Computed values

Q: What does r2SCAN give for Ba<sub>2</sub>Pt<sub>4</sub>Zn<sub>3</sub>Ga (#115)?
A: The ε″ (interband, 3 eV) is 11 and the ε″ (interband, 5 eV) is 4.7.

Q: What does r2SCAN give for Ba2AlGe3 (Pmm2)?
A: The ε″ (interband, 0.5 eV) is 42, the ε″ (interband, 0.75 eV) is 35, the ε″ (interband, 1 eV) is 15, the ε″ (interband, 1.25 eV) is 13, the ε″ (interband, 1.5 eV) is 8.4 and the ε″ (interband, 2 eV) is 10.

Q: What does r²SCAN+rVV10 give for AgPd3Te6 (R3)?
A: The ε″ (interband, 0.5 eV) is 118, the ε″ (interband, 0.75 eV) is 63, the ε″ (interband, 1 eV) is 42, the ε″ (interband, 1.25 eV) is 35, the ε″ (interband, 1.5 eV) is 27 and the ε″ (interband, 2 eV) is 22.

Task: estimate the r2SCAN result for Sr<sub>3</sub>Ag<sub>2</sub>Ge<sub>3</sub> (#63).
Answer: ε″ (interband, 0.5 eV) 20, ε″ (interband, 0.75 eV) 17, ε″ (interband, 1 eV) 9.0, ε″ (interband, 1.25 eV) 9.5, ε″ (interband, 1.5 eV) 12 and ε″ (interband, 2 eV) 15

Q: What does r2SCAN give for Zr<sub>3</sub>Al<sub>2</sub>O (#213)?
A: The ε″ (interband, 0.5 eV) is 55, the ε″ (interband, 0.75 eV) is 37, the ε″ (interband, 1 eV) is 39, the ε″ (interband, 1.25 eV) is 31, the ε″ (interband, 1.5 eV) is 26 and the ε″ (interband, 2 eV) is 20.

Q: What does r2SCAN give for CaY<sub>2</sub>Ga<sub>9</sub> (#123)?
A: The ε″ (interband, 3 eV) is 11 and the ε″ (interband, 5 eV) is 5.3.

Q: What does r2SCAN give for BaPdCuSb2 (P4/nmm)?
A: The ε″ (interband, 3 eV) is 12 and the ε″ (interband, 5 eV) is 7.8.

Task: estimate the r2SCAN result for SrNi<sub>3</sub>As<sub>2</sub> (#12).
Answer: ε″ (interband, 0.5 eV) 73, ε″ (interband, 0.75 eV) 48, ε″ (interband, 1 eV) 27, ε″ (interband, 1.25 eV) 18, ε″ (interband, 1.5 eV) 13 and ε″ (interband, 2 eV) 12

Task: estimate the r2SCAN result for HfTiCSb (#164).
Answer: ε″ (interband, 0.5 eV) 45, ε″ (interband, 0.75 eV) 37, ε″ (interband, 1 eV) 31, ε″ (interband, 1.25 eV) 29, ε″ (interband, 1.5 eV) 29 and ε″ (interband, 2 eV) 17

Q: What does r2SCAN give for FeCoNiZn (#216)?
A: The ε″ (interband, 0.5 eV) is 1.2, the ε″ (interband, 0.75 eV) is 2.2, the ε″ (interband, 1 eV) is 9.2, the ε″ (interband, 1.25 eV) is 19, the ε″ (interband, 1.5 eV) is 26 and the ε″ (interband, 2 eV) is 21.

Task: estimate the r2SCAN result for NbAs2 (C2/m).
Answer: ε″ (interband, 0.5 eV) 17, ε″ (interband, 0.75 eV) 16, ε″ (interband, 1 eV) 16, ε″ (interband, 1.25 eV) 14, ε″ (interband, 1.5 eV) 15 and ε″ (interband, 2 eV) 18

Q: What does r2SCAN give for La<sub>2</sub>Cu<sub>3</sub>InSn<sub>4</sub> (#115)?
A: The ε″ (interband, 3 eV) is 15 and the ε″ (interband, 5 eV) is 8.4.

Task: estimate the r2SCAN result for HoRhZn (Pnma).
Answer: ε″ (interband, 3 eV) 16 and ε″ (interband, 5 eV) 5.9

Task: estimate the r²SCAN+U result for MnCr2AsO8 (Cmmm).
Answer: ε″ (interband, 3 eV) 3.4 and ε″ (interband, 5 eV) 6.3

Task: estimate the r2SCAN result for Nd2Fe12P7 (P-6).
Answer: ε″ (interband, 3 eV) 12 and ε″ (interband, 5 eV) 8.4

Q: What does r2SCAN give for Au5Bi4 (I4/mmm)?
A: The ε″ (interband, 0.5 eV) is 63, the ε″ (interband, 0.75 eV) is 55, the ε″ (interband, 1 eV) is 54, the ε″ (interband, 1.25 eV) is 43, the ε″ (interband, 1.5 eV) is 40 and the ε″ (interband, 2 eV) is 28.

Task: estimate the r2SCAN result for Ba<sub>2</sub>Ru<sub>2</sub>Ga<sub>5</sub> (#123).
Answer: ε″ (interband, 0.5 eV) 5.1, ε″ (interband, 0.75 eV) 5.3, ε″ (interband, 1 eV) 3.3, ε″ (interband, 1.25 eV) 2.8, ε″ (interband, 1.5 eV) 5.9 and ε″ (interband, 2 eV) 8.5

Task: estimate the r2SCAN result for Ra<sub>4</sub>Au (#221).
Answer: ε″ (interband, 0.5 eV) 41, ε″ (interband, 0.75 eV) 39, ε″ (interband, 1 eV) 19, ε″ (interband, 1.25 eV) 21, ε″ (interband, 1.5 eV) 18 and ε″ (interband, 2 eV) 10

Task: estimate the r2SCAN result for Pt9Cu2Ag (P4/mmm).
Answer: ε″ (interband, 3 eV) 9.7 and ε″ (interband, 5 eV) 4.4

Task: estimate the r2SCAN result for Ti<sub>2</sub>CrNiRh<sub>2</sub>Al<sub>2</sub> (#115).
Answer: ε″ (interband, 0.5 eV) 34, ε″ (interband, 0.75 eV) 34, ε″ (interband, 1 eV) 24, ε″ (interband, 1.25 eV) 22, ε″ (interband, 1.5 eV) 21 and ε″ (interband, 2 eV) 23

Task: estimate the r²SCAN+U result for Sr3Fe2GaO9 (P-3m1).
Answer: ε″ (interband, 3 eV) 7.0 and ε″ (interband, 5 eV) 0.97

Q: What does r2SCAN give for FePt<sub>5</sub>Cu<sub>2</sub> (#139)?
A: The ε″ (interband, 3 eV) is 14 and the ε″ (interband, 5 eV) is 5.1.

Q: What does r2SCAN give for Ni<sub>6</sub>SnGe (#123)?
A: The ε″ (interband, 0.5 eV) is 37, the ε″ (interband, 0.75 eV) is 66, the ε″ (interband, 1 eV) is 87, the ε″ (interband, 1.25 eV) is 67, the ε″ (interband, 1.5 eV) is 49 and the ε″ (interband, 2 eV) is 21.

Task: estimate the r2SCAN result for Ta<sub>3</sub>V<sub>3</sub>Sb<sub>2</sub> (#155).
Answer: ε″ (interband, 3 eV) 17 and ε″ (interband, 5 eV) 9.6

Task: estimate the r2SCAN result for Sc<sub>6</sub>AlSn<sub>2</sub> (#189).
Answer: ε″ (interband, 0.5 eV) 27, ε″ (interband, 0.75 eV) 19, ε″ (interband, 1 eV) 13, ε″ (interband, 1.25 eV) 21, ε″ (interband, 1.5 eV) 27 and ε″ (interband, 2 eV) 17

Q: What does r²SCAN+rVV10 give for La<sub>2</sub>Si<sub>2</sub>I (#74)?
A: The ε″ (interband, 3 eV) is 6.3 and the ε″ (interband, 5 eV) is 7.7.

Task: estimate the r2SCAN result for MgCu<sub>5</sub>Al<sub>7</sub> (#44).
Answer: ε″ (interband, 0.5 eV) 93, ε″ (interband, 0.75 eV) 81, ε″ (interband, 1 eV) 67, ε″ (interband, 1.25 eV) 46, ε″ (interband, 1.5 eV) 37 and ε″ (interband, 2 eV) 37

Q: What does r²SCAN+rVV10 give for Sb<sub>3</sub>Te (#166)?
A: The ε″ (interband, 3 eV) is 2.5 and the ε″ (interband, 5 eV) is 0.85.

Task: estimate the r2SCAN result for YZr<sub>2</sub>Al<sub>6</sub> (#191).
Answer: ε″ (interband, 3 eV) 21 and ε″ (interband, 5 eV) 11

Task: estimate the r2SCAN result for PdGa<sub>3</sub> (#63).
Answer: ε″ (interband, 0.5 eV) 37, ε″ (interband, 0.75 eV) 44, ε″ (interband, 1 eV) 51, ε″ (interband, 1.25 eV) 49, ε″ (interband, 1.5 eV) 39 and ε″ (interband, 2 eV) 32

Task: estimate the r2SCAN result for Ba<sub>2</sub>Ag<sub>2</sub>Zn<sub>3</sub> (#12).
Answer: ε″ (interband, 3 eV) 6.8 and ε″ (interband, 5 eV) 3.5

Q: What does r2SCAN give for SrCa<sub>4</sub>La (#123)?
A: The ε″ (interband, 3 eV) is 2.9 and the ε″ (interband, 5 eV) is 2.2.